DFT results

[r2SCAN meta-GGA] Co2Pd3O9 (P-1): formation energy from the elements = -0.7 eV/atom
[r2SCAN meta-GGA] orthorhombic perovskite NbRbO3: B0 = 94 GPa
[HSE06+D3] chalcopyrite ZnGeSb2 (I-42d): calculated band gap = 0.8 eV
[HSE06 hybrid DFT] CdZn2Te3 (cadmium zinc telluride) (Cc): calculated band gap = 1.9 eV
[r2SCAN+rVV10] CsTaBr6 (cesium tantalum bromide) (R-3), (21-31) face: surface energy = 0.2 J/m^2
[r2SCAN+rVV10] KBeAs (potassium beryllium arsenide) (P6_3/mmc): mean atomic volume = 22 Å3/atom
[r2SCAN meta-GGA] Be7SiN6 (P-4m2): mean atomic volume = 7 Å3/atom
[r2SCANh] FeCrWO6 (iron chromium tungsten oxide) (P312): calculated min. direct gap = 2.29 eV, mass per unit volume = 7.12 g/cm3, energy relative to competing phases = 48 meV/atom
[AMSET without the carriers' screening of phonons (r2SCAN's bands fitted to HSE06's, with spin-orbit coupling)] Sr2PtAs2 (strontium platinum arsenide) (Cmc2_1), temperature: 600, bands: hse06, carriers: holes, doping: 19: Seebeck coefficient calculated with AMSET at 600 K and a hole concentration of 10¹⁹ cm⁻³ = 392 μV/K, peak thermoelectric power factor (PF) for holes calculated with AMSET at 600 K = 6.9 μW/(cm K²), maximum p-type power factor along the best axis at 600 K from AMSET = 18.2 μW/(cm K²), ratio of the maximum p-type power factor along the best axis to the worst-axis power factor at the same carrier concentration (AMSET, 600 K) = 1000, peak p-type ZT at 600 K with an assumed lattice thermal conductivity = 0.32
[r2SCAN, of the electrons alone, at long wavelengths] AlBO3 (Cc): Δn = 0.022, refractive index n = 1.625
[r2SCAN meta-GGA] orthorhombic VCaO3: smallest principal value of ħω_p = 2.04 eV, ratio of the second-largest to the largest principal plasma energy = 0.86, flat-surface solar absorptance = 70 %, visible light transmittance of a film 10 nm thick = 93 %, plasmonic quality factor −ε1/ε2 at 633 nm = 0.00, reflectivity at 633 nm = 11 %
[Boltzmann equation in r2SCAN+rVV10, with Mo's mass set to 183.8] Mo2Se3S (P-6m2), temperature: 300, mass of: Mo, mass: 183.8: average lattice thermal conductivity at 300 K (BTE, r2SCAN) with the atomic mass of one element changed = 35.26 W/(m K), largest principal value of the r2SCAN BTE lattice thermal conductivity tensor at 300 K with the mass of one element artificially altered = 52.30 W/(m K), lattice thermal conductivity along the least conductive direction at 300 K (BTE, r2SCAN, one element's atomic mass modified) = 1.18 W/(m K), ratio of κph along the most conductive direction to that along the least conductive at 300 K with one element assigned a different mass (Boltzmann transport, r²SCAN meta-GGA) = 44.20, r2SCAN BTE isotope-pure κph at T = 300 K, averaged over directions, with one element assigned a different mass = 47.54 W/(m K), average frequency-normalised phonon broadening at 300 K from Boltzmann transport in r2SCAN with a modified mass for one element = 0.23 %
[r2SCAN meta-GGA] AuNa3B3H3 (Im-3): mean atomic volume = 18 Å3/atom
[r2SCAN meta-GGA] Sn4Ge3Si (P-43m): formation energy from the elements = 0.1 eV/atom
[HSE06+D3] Al2BeSiS6 (Cmc2_1): formation energy from the elements = -0.9 eV/atom
[Boltzmann equation in PET-MAD, on a structure that the potential relaxed and DFT didn't] Ba2ZnWO6 (barium zinc tungsten oxide) (Fm-3m), temperature: 300: direction-averaged lattice thermal conductivity at 300 K from the phonon BTE with a machine-learning interatomic potential = 4.83 W/(m K), MLIP-BTE lattice thermal conductivity κL in the best-conducting direction at 300 K = 4.83 W/(m K), κL along the lowest-κ direction at 300 K (MLIP, BTE) = 4.83 W/(m K), max/min LTC anisotropy at 300 K (MLIP-BTE) = 1.00, mean lattice contribution to the thermal conductivity at 300 K with all elements monoisotopic (Boltzmann equation, machine-learnt potential) = 4.87 W/(m K), mode-averaged relative phonon linewidth ⟨Γ/ω⟩ (MLFF + BTE, 300 K) = 2.06 %
[r2SCAN+rVV10] Ag2SnTe3 (silver tin telluride) (Cmc2_1): B0 = 43 GPa
[r2SCAN meta-GGA] ScNi4In (F-43m): photon-energy span of the hyperbolic band = 0.00 eV, chroma √(a*² + b*²) = 4, CIE L* = 77, CIELAB red–green component = 2, b* = 3, smallest principal value of ħω_p = 3.51 eV
[Meep, on r2SCAN] Sc5Ge3 (scandium germanide) (P6_3/mcm): wire-grid PER at 365 nm = 21.4 dB, wire-grid polarizer transmittance at 365 nm = 65 %
[HSEsol] Ag2ZnSnTe2S2 (Fmm2): calculated min. direct gap = 0.32 eV, calculated Eg^SOC = 0.24 eV, mass per unit volume = 5.65 g/cm3, energy relative to competing phases = 86 meV/atom
[r2SCAN meta-GGA] CaY3O2N2 (I4/mmm): mean atomic volume = 14 Å3/atom
[full matrix elements in PBEsol, on HSE06's bands] AlZnHgCuS4 (I-4), carriers: electrons: μn computed using full matrix elements = 340 cm² V⁻¹ s⁻¹
[r2SCAN meta-GGA] BaRh3Ge2 (barium rhodium germanide) (P6/mmm), (10-11) face: surface energy = 1.3 J/m^2
[r2SCAN meta-GGA] ZnBe4S5 (zinc beryllium sulfide) (I-4): rigidity modulus = 61 GPa, Young modulus = 150 GPa
[r2SCAN+DMFT at 600 K with a fixed double counting, paramagnetic, from the conductivity under 0.5 eV] Co6AlGe (P4/mmm): ħω_p (DMFT, σ(ω) integrated from 0 to 0.5 eV) = 3.80 eV
[AMSET without the carriers' screening of phonons (r2SCAN's bands fitted to HSE06's, with spin-orbit coupling)] Mg3BiN (magnesium bismuth nitride) (Pm-3m), temperature: 600, bands: hse06, carriers: holes, doping: 19: Seebeck coefficient calculated with AMSET at 600 K and a hole concentration of 10¹⁹ cm⁻³ = 268 μV/K, peak thermoelectric power factor (PF) for holes calculated with AMSET at 600 K = 11.6 μW/(cm K²), maximum p-type power factor along the best axis at 600 K from AMSET = 11.6 μW/(cm K²), ratio of the maximum p-type power factor along the best axis to the worst-axis power factor at the same carrier concentration (AMSET, 600 K) = 1.0, peak p-type ZT at 600 K with an assumed lattice thermal conductivity = 0.50
[HSE06 hybrid DFT] Nb2MoO8 (P21): calculated min. direct gap = 3.87 eV
[r2SCAN meta-GGA] Lu5Th3V5WRe2B32 (Pm): formation energy from the elements = -0.7 eV/atom
[r2SCAN+rVV10] SnTl4Te2Se (I4/mcm): formation energy from the elements = -0.3 eV/atom
[r2SCAN meta-GGA] RbMgBO3 (P213): mean atomic volume = 14 Å3/atom
[r2SCAN+U] Zn4MnO5 (zinc manganese oxide) (I-4): B0 = 144 GPa
[r2SCAN meta-GGA] Lu3Sc2Al3O12 (Ia-3d): mass per unit volume = 6.47 g/cm3, energy relative to competing phases = 8 meV/atom, crystal binding energy relative to isolated atoms = 6.97 eV/atom